GGA-PBE gives Co4GeTi [P-6m2] (at 10 GPa) a volume of 11.2 Å³/atom.

r²SCAN gives Si3C [P-4m2] (+2.4% biaxial strain in the (001) plane) a volume of 15.2 Å³/atom.

r²SCAN+D3(BJ) gives Sn2SSe3 [P-3m1] a volume of 25.4 Å³/atom.

PET-MAD-S 1.6 (machine-learned potential) predicts that WTiRu2O8 [P2/m] has a volume of 10.7 Å³/atom.